Simulation summary

We ran r2SCAN meta-GGA on the neutral Ti vacancy (site 2 of 2) in ZrTi3N2 (Amm2) (24 atoms per supercell) and found that its average nearest-neighbor outward relaxation at the defect site is 0.068 Å and its largest displacement of a host atom is 0.120 Å. We ran WC on the (010) surface of Ag2SiTe3 (P21/c) (10.9 Å film) and found that its IP is 4.97 eV. We ran r2SCAN meta-GGA on Zn incorporated on the Cu sublattice in Cu2CdSnSe2Te2 (Fmm2) (1 out of 8) and found that its electronic DOS in a window of about ±0.4 eV centered on the Fermi energy is 0.211 states/eV per atom. We ran r2SCAN meta-GGA on neutral interstitial Li in SnGe15 (Cm) (48-atom supercell, Sn-rich conditions) and found that its formation energy E_f is 0.15 eV. When the neutral C vacancy in Ta2RhC (R-3m) (28-atom supercell, referenced to the pure elements) is calculated with MS-B86bl (remark: doubtful: it includes the strain energy of another functional's geometry), the formation energy E_f is 2.32 eV. We ran rev-vdW-DF2 on a (110) slab of YScInAl (F-43m) (12.5 Å thin film) and found that its work function φ is 3.93 eV. We ran HSEsol on the (110) surface of MgZrZn2 (Fm-3m) (11.5 Å film) and found that its theoretical band-gap energy is 0.00 eV. When In incorporated on the Mg sublattice in Mg2Ni3As (P63/mmc) (1 out of 12) is calculated with r2SCAN meta-GGA, the substitution energy is 0.45 eV. We ran DSH on a neutral Li antisite on the Sb site in Rb2Li4SbBi (Pmm2) (32 atoms per supercell) (remark: doubtful: a hybrid seldom loses a moment, so this one has probably kept a false state from its start) and found that its total spin moment per cell is 0.000 Bohr magnetons and its maximum site-projected spin moment is 0.011 Bohr magnetons. When Cl substituting for S in Ga2SeS (R-3m) (1 in 8) is calculated with HSE06+D3(BJ), the theoretical gap between the highest occupied and lowest unoccupied levels is 0.000 eV. We ran r2SCAN meta-GGA on Cs2PbCl2IBr (Fmm2) and found that its ΔE_mix vs. I4/mmm Cs2PbCl2Br2 and I4/mmm Cs2PbCl2I2 is 2.388 meV atom⁻¹. When Cr8Rh (I4/mmm) is calculated with DFT (PBEsol) (remark: without LO-TO splitting), the highest optical phonon frequency at Γ is 373 cm^-1. We ran r2SCAN meta-GGA on a (110) slab of Y3Au2Ga (P4/mmm) (10.0 Å thin film) and found that its theoretical band-gap energy is 0.00 eV. When a (101) slab of ScV2Ga4 (I4/mmm) (16.0 Å thin film) is calculated with WC, the work function φ is 4.66 eV. When a (001) slab of NbRhNi2 (Pmmn) (13.8 Å thin film) is calculated with r2SCAN+rVV10, the γ_surf is 3.03 J/m². When a (100) slab of In2GaAs2Sb (I-4m2) (10.7 Å thin film) is calculated with optB86b-vdW (remark: doubtful: it includes the strain energy of another functional's geometry), the γ_surf is 0.57 J/m². When Ag2AuNTe4 (P-421m) is calculated with r2SCAN meta-GGA, the volume is 26.9 Å³/atom. When Sr3Pb2Nb4O15 (P3m1) is calculated with HSE06 hybrid DFT, the theoretical band-gap energy is 4.22 eV. We ran MS1 on MnFe3Co3 (Fmm2) (remark: doubtful: it includes the strain energy of another functional's geometry) and found that its E_form is -0.08 eV/atom. We ran r2SCAN meta-GGA on Te incorporated on the Bi sublattice (8-fold site) in Ba2ZnBi2 (Cmc21) (1 out of 12) and found that its a-axis lattice constant is 4.910 Å, its unit-cell parameter b is 18.48 Å, its lattice parameter c is 8.612 Å, its average of the 2 shortest interatomic distances from the doping site is 3.484 Å and its relative change in volume per atom is 1.198 %. We ran HSE06 hybrid DFT on Nb2Mo6CN7 (P3m1) and found that its electronic DOS in a window of about ±0.4 eV centered on the Fermi energy is 0.259 states/eV per atom. When a (010) slab of wolframite-type MgMoO4 (11.4 Å thin film) is calculated with WC, the electron affinity is 3.78 eV. We ran r2SCAN meta-GGA on Cu incorporated on the Pt sublattice (12-fold site) in Pt5InGe (P4/mmm) (1 out of 20) and found that its a-axis lattice constant is 4.001 Å, its lattice parameter c is 7.102 Å, its average of the 12 shortest interatomic distances from the doping site is 2.820 Å and its relative change in volume per atom is -0.643 %. When a (001)-oriented film of CsAgCl2 (~11 Å thick, outermost Ag replaced by Au) is calculated with HSE06@PBE, the electron affinity is 3.18 eV. When a neutral H vacancy in a sheet of VSe2H (48-atom cell, from the pure elements) is calculated with DFT (PBEsol), the formation energy E_f is 0.26 eV. We ran HSE06 hybrid DFT on a neutral native Zr interstitial in BaZrIr (P4/nmm) (24-atom supercell, referenced to the pure elements) (remark: doubtful: it includes the strain energy of another functional's geometry) and found that its formation energy E_f is 2.80 eV. When a (100) slab of Ca3Pd2Au7 (C2/m) (4.5 Å thin film) is calculated with DFT (PBEsol) (remark: doubtful), the electronic DOS in a window of about ±0.2 eV centered on the Fermi energy is 0.457 states/eV per atom. We ran DFT (PBEsol) on Pb substituting for Al in Ca3Al3Si2NbO14 (P321) (1 in 6) and found that its total spin moment per cell is 1 Bohr magnetons and its maximum site-projected spin moment is 0.170 Bohr magnetons. When Pd4Pt4SiGe3 (I4mm) is calculated with SOGGA, the volume is 15.2 Å³/atom. We ran HSE06+D3 on Ca2CdI6 (P-31m) and found that its theoretical band-gap energy is 3.60 eV. When a neutral Rb vacancy in Cs2RbK2CuSb2 (R-3m) (32-atom cell, from the pure elements) is calculated with PET-OMat-S (machine-learned potential), the formation energy E_f is 0.32 eV. We ran r2SCAN+rVV10 on a (010) slab of Mn3ReO6 (P21/c) (7.8 Å thin film) (remark: not the ground state; doubtful: it includes the strain energy of another functional's geometry) and found that its γ_surf is 1.26 J/m².